Crystal	Space group	Method	Heat of formation [eV per atom]
Mg6Ge2Si	Immm	r2SCAN	-0.30
triclinic InCo8B15O32	No. 1	r2SCAN+U	-2.17
trigonal LiGeSbSe3	No. 156	r2SCAN+rVV10	-0.52
orthorhombic Sr2LiSi3	No. 70	r2SCAN	-0.51
triclinic MoNb7Zr8C16	No. 2	r2SCAN	-0.80
tetragonal Zn3CdTe4	No. 115	r2SCAN+rVV10	-0.52
orthorhombic Ac2AsTe	No. 59	r2SCAN+rVV10	-1.83
rhombohedral Pt8MgCa3	No. 160	r2SCAN	-0.93
trigonal Nb2HfC3	No. 164	r2SCAN	-0.80
orthorhombic Rh3Ni3Ta2	No. 47	PBEsol	-0.51
Au3Sb	Pmmn	r2SCAN	0.06
hexagonal RuTmP	No. 189	r2SCAN	-1.26